ZnSr3 (space group P4/mmm, #123), (001) plane strained biaxially by +3%, remaining dimensions unchanged by GGA-PBEsol -> density of states within about 0.2 eV of the Fermi level 0.969 states/eV per atom, mean Fermi velocity 3.309 10⁵ m/s, energy relative to the unstrained cell 7.549 meV/atom, mean in-plane stress, positive in tension 1.139 GPa
Y4CoCuS2 (space group Amm2) by LDA -> density of states within about 0.2 eV of the Fermi level 0.640 states/eV per atom
ZnHf2O (space group Cmcm, #63) by GGA-PBEsol -> density of states within about 0.2 eV of the Fermi level 0.455 states/eV per atom
CuPdV2 (space group P4/mmm, #123), strained +4.5% in shear between [001] and [110] by SCAN -> density of states within about 0.2 eV of the Fermi level 0.813 states/eV per atom, mean Fermi velocity 3.371 10⁵ m/s, energy relative to the unstrained cell 10.46 meV/atom, shear stress 5.516 GPa
SrPbBi2 (space group P4/mmm) by GGA-PBEsol -> density of states within about 0.2 eV of the Fermi level 0.594 states/eV per atom, mean Fermi velocity 6.890 10⁵ m/s
Ta2Pd (space group I4/mcm) by LDA -> density of states within about 0.2 eV of the Fermi level 0.984 states/eV per atom
VNiGe (space group I4/mmm, #139) by LDA -> density of states within about 0.2 eV of the Fermi level 0.933 states/eV per atom
TiMoSiC3 (space group P3m1, #156) by HSE -> density of states within about 0.2 eV of the Fermi level 0.290 states/eV per atom
Al3Ni2Co (space group P4/mmm, #123) by r2SCAN+SOC -> density of states within about 0.2 eV of the Fermi level 0.440 states/eV per atom
Ni3MnS4 (space group P-43m, #215) by GGA-PBEsol -> density of states within about 0.2 eV of the Fermi level 0.515 states/eV per atom, shear modulus (Hill average) 32.41 GPa, Young's modulus (Hill average) 85.02 GPa, elastic constant C11 148.1 GPa, elastic constant C12 38.84 GPa, elastic constant C44 22.53 GPa
NiPtIr2Si4 (space group Amm2, #38) by r2SCAN+rVV10 -> density of states within about 0.2 eV of the Fermi level 0.275 states/eV per atom
Sn4Fe (space group P4/mcc, #124), +0.5% (001) biaxial strain by HSE -> density of states within about 0.2 eV of the Fermi level 0.135 states/eV per atom
Nb2Ru5Al (space group Pmmm), on the lattice of Nb2Ru5Co by SG4 -> density of states within about 0.2 eV of the Fermi level 0.932 states/eV per atom
ZnCeGe (space group P63/mmc, #194) by HSE -> density of states within about 0.2 eV of the Fermi level 0.469 states/eV per atom, spin polarisation near the Fermi level -34.45 %, largest spin moment on one atom 1.153 μB
Cr2Ti3C2N3 (space group I4mm, #107), at 4 GPa by vdW-DF2 -> density of states within about 0.2 eV of the Fermi level 0.419 states/eV per atom, spin polarisation near the Fermi level 11.01 %, largest spin moment on one atom 2.519 μB
Hf2CaKO6 (space group Cmmm, #65) by GGA-PBEsol -> density of states within about 0.2 eV of the Fermi level 0.723 states/eV per atom
BaNbS3 (space group Pm-3m), +1.5% biaxial strain in the (001) plane by HSE -> density of states within about 0.2 eV of the Fermi level 0.236 states/eV per atom, energy relative to the unstrained cell 6.115 meV/atom, mean in-plane stress, positive in tension 2.758 GPa
Pt4GeSi (space group P4/mmm) by WC -> density of states within about 0.2 eV of the Fermi level 0.265 states/eV per atom
Sn2PdCa (space group Cmcm, #63) by GGA-PBEsol -> density of states within about 0.2 eV of the Fermi level 0.406 states/eV per atom
AlB4N3As2 (space group R3m) by r²SCAN -> density of states within about 0.2 eV of the Fermi level 0.062 states/eV per atom
NiZn7 (space group Fm-3m, #225) by r²SCAN -> density of states within about 0.2 eV of the Fermi level 0.235 states/eV per atom
MoTaTi2 (space group P4/mmm, #123), same cell size and shape as Ti2TaFe by MS1 -> density of states within about 0.2 eV of the Fermi level 1.320 states/eV per atom, mean Fermi velocity 3.877 10⁵ m/s
CuIr4 (space group I4/m, #87) by MVS -> density of states within about 0.2 eV of the Fermi level 0.828 states/eV per atom
Zr4CoN5 (space group I4/m, #87) by GGA-PBEsol (remark: not the ground state) -> density of states within about 0.2 eV of the Fermi level 0.271 states/eV per atom, spin polarisation near the Fermi level -9.59 %, largest spin moment on one atom 2.071 μB
InPd3 (space group Fm-3m, #225), same cell size and shape as Pd3Al by MS2 -> density of states within about 0.2 eV of the Fermi level 0.367 states/eV per atom, mean Fermi velocity 7.295 10⁵ m/s
Al5W (space group R32, #155), -1% (10-10) biaxial strain by OFR2 -> density of states within about 0.2 eV of the Fermi level 0.256 states/eV per atom, energy relative to the unstrained cell 3.118 meV/atom, mean in-plane stress, positive in tension -3.102 GPa
ZnLaGe (space group P63/mmc, #194) by GGA-PBEsol -> density of states within about 0.2 eV of the Fermi level 0.739 states/eV per atom, shear modulus (Hill average) 57.46 GPa, Young's modulus (Hill average) 139.0 GPa, elastic constant C11 173.4 GPa, elastic constant C12 45.36 GPa, elastic constant C13 44.86 GPa
Pd3Zn (space group P63/mmc, #194) by TASK -> density of states within about 0.2 eV of the Fermi level 0.894 states/eV per atom
Ag3RhLa4 (space group Pmm2, #25), (100) plane strained biaxially by -2.25%, remaining dimensions unchanged by r²SCAN -> density of states within about 0.2 eV of the Fermi level 0.825 states/eV per atom, energy relative to the unstrained cell 12.08 meV/atom, mean in-plane stress, positive in tension -3.276 GPa
SnCdLi2 (space group F-43m, #216) by HSE -> density of states within about 0.2 eV of the Fermi level 0.036 states/eV per atom
VSc4P5 (space group Immm, #71) by GGA-PBEsol -> density of states within about 0.2 eV of the Fermi level 0.456 states/eV per atom, spin polarisation near the Fermi level 48.83 %, largest spin moment on one atom 1.110 μB
Zr6Y2SO (space group Fm-3m, #225), same cell size and shape as Sc2Zr6SO by TM -> density of states within about 0.2 eV of the Fermi level 0.653 states/eV per atom